WTeO5 in P21 | r2SCAN+rVV10 | V/N 14.4 Å³ per atom
InNHF in P-3m1, trigonal | HSE06+D3 | enthalpy of formation -0.97 eV atom⁻¹
TiScY2Ge2 in Cmcm, orthorhombic, N_i | r2SCAN | binding energy for single-N insertion 3.96 eV | ΔV_rel(N_i) 1.7 Å³ | total magnetic moment of the cell with one extra N atom relative to the pristine cell -1.5 Bohr magnetons
HfY13Ge7Se7 in P-1, triclinic, (120) facet | r2SCAN | ΔE_ads of undissociated H2 at the r²SCAN level -0.21 eV
Mg3CrGa12As16 in I-43m | r2SCAN+rVV10 | enthalpy of formation -0.35 eV atom⁻¹
InCrO3 in Pnma | r2SCAN+U | calculated direct band gap 2.18 eV
HfMgF6 in Fm-3m, cubic | HSEsol | net spin moment 0.00 μB per atom
Tl2Si2O7 in P21/c, monoclinic | r2SCAN | net spin moment 0.00 μB per atom
corundum-type vanadium sesquioxide | r2SCAN+rVV10 | volumetric mass density 5.07 g/cm3 | ΔE vs. competing phases -44 meV atom⁻¹ | atomisation energy per atom 6.39 eV atom⁻¹ [experiment: density = 4.87 g/cm³ (corundum, given as specific gravity), cohesive energy = 6.21 eV per atom (heats of formation)]
YAgTe2 in P-421m | r2SCAN | net spin moment 0.00 μB per atom
SrLi4O in P4/nmm, tetragonal, (001) facet | r2SCAN (remark: on the SrO side of (001), with the saddle 0.24 eV below the gas) | NH3 dissociation barrier starting from the gas-phase molecule at the r2SCAN level 0.00 eV
BaIr4Sb12 in Im-3 | r2SCAN | compression modulus 97 GPa